DFT results

* germanium carbide (P-6m2): r2SCAN lowest optical phonon at the zone centre (negative if imaginary) 100.8 cm⁻¹
* As2SSe2 (C2/m): rVV10 lowest optical phonon at the zone centre (negative if imaginary) 46.41 cm⁻¹
* CsAsH2 (Cm): PBEsol lowest optical phonon at the zone centre (negative if imaginary) -129.5 cm⁻¹, mean electronic relative permittivity 4.252, long-wavelength refractive index (mean over directions) 2.062
* MgYCu2 (Fm-3m): LDA lowest optical phonon at the zone centre (negative if imaginary) 87.38 cm⁻¹
* MnIrCoGe (F-43m), at 6 GPa: PBEsol lowest optical phonon at the zone centre (negative if imaginary) 191.3 cm⁻¹
* Nb2MoZn (P4/mmm), -2.25% [110] uniaxial strain, lateral dimensions fixed: PET-OMat-S (machine-learned potential) lowest optical phonon at the zone centre (negative if imaginary) 124.0 cm⁻¹
* Li2GeMoN4 (I-4): PBEsol lowest optical phonon at the zone centre (negative if imaginary) 232.8 cm⁻¹
* Mo6RuCu (Pm-3): MACE-MPA-0 (machine-learned potential) lowest optical phonon at the zone centre (negative if imaginary) 72.20 cm⁻¹